Simulation summary

r²SCAN+rVV10 gives La_Hf–V_O complex at the 180° (100) domain wall in orthorhombic Pca2_1 HfO$_2$ (with the tetragonal pattern reversed and the polar layers in register, charge +1, defect at (0, 0, 0) and (-0.25, -0.25, -0.25) of the non-polar parent's cell, 3-fold O site, one defect per 51 Å² of wall) (remark: the defect changes its form as the wall passes) a smallest La bond length, lower-energy domain of 2.29 Å and a Bader charge on La in the energetically favored domain of 2.14 e.